Formula, Symmetry, System, Method, Remark, Result
the reaction Mo(CH2CHCHCH2)3* → Mo(CH2CHCHCH2)2(CH2CHCCH2)* + H* on Mo(110), -, -, RPBE//rev-vdW-DF2, this method puts whole depositions too far uphill, reaction energy for separately adsorbed reactants and products -0.51 eV
(10-14)-oriented NiCl2 surface, -, "ligand transfer Cl* + Zn(C2H5)2 → C2H5* + ZnCl(C2H5), which hands C2H5 to a top Ni atom (originally bonded to 5 Cl), 1.44 nm² surface cell", r²SCAN+rVV10, not checked against measurements, "energy of adsorption before the reaction step (negative if bound) -0.93 eV; ΔE_rxn (separated reactants → separated products, lowest-energy surface configuration found) 0.59 eV"
the aqueous cleavage of the Hf-O bond of HfF3-OSi(OH)3 (a cluster model of a silicate of Hf) by H2O2 (keeping its O-O bond), -, "3 further explicit waters, etchant at 1 mol/L, a path on which the metal first binds the new group", ωB97M-V/C-PCM//B3LYP-D4, "this method missed its lab check; includes the metal's uptake of water; the metal may hold too few waters; forms with a further bridge, which can be much lower, were left out", ΔG of the product complex vs. separated reactants (25 °C) -96.9 kJ mol⁻¹
As2Se3 glass, -, "reaction As-As + H2O → As-OH + H-As of one molecule with one As-As bond, at one 2.48 Å bond picked as typical, with the attacked As bonded to 2 Se and 1 As, and the leaving As to 2 Se and 1 As at angles of 87° and 88° to the bond", PBE0-D3(BJ) on r²SCAN+rVV10 geometries, not checked against measurements; a learned potential made the glass, reactant complex energy with respect to the isolated molecule and the empty glass -0.45 eV
polar orthorhombic HfO2, "Pca21, no. 29", "fluorine incorporated on the oxygen sublattice complexed with the hafnium vacancy (FO–VHf), lowest-energy configuration for each charge state", HSE06 hybrid DFT, its two charges lie on unlike sites or axes; not checked against measurements, (3−/−) thermodynamic transition level above the valence band edge 1.74 eV; pressure coefficient of the (-1/-3) charge transition level with respect to the valence band edge 9 meV/GPa; pressure coefficient of EC − ε(-1/-3) 0 meV/GPa
gas-phase dissociative ionization e⁻ + RuMeF3 → RuMeF2 + F⁺ + 2 e⁻, -, -, B2GP-PLYP-D3(BJ)//ωB97X-D3(BJ), not checked against measurements; a ground state's spin is unsure, reaction threshold energy from thermochemistry at 0 K 20.56 eV
the reaction RuF5* + H* → RuF4* + HF* on Al-terminated RuAl(100), -, -, r²SCAN+rVV10//rev-vdW-DF2, this method puts whole depositions too far uphill, reaction energy for separately adsorbed reactants and products 0.00 eV
bare amorphous Al2O3 surface, -, "reaction Al(CH3COO)* + CH3COOH(g) → Al(CH3COO)2* + H* (on O) at a top Al atom (originally bonded to 3 O), 1.11 nm² surface cell", RPBE//r²SCAN+rVV10, not checked against measurements; one patch of a glass that a learned potential made, reaction energy of the ligand's uptake -1.98 eV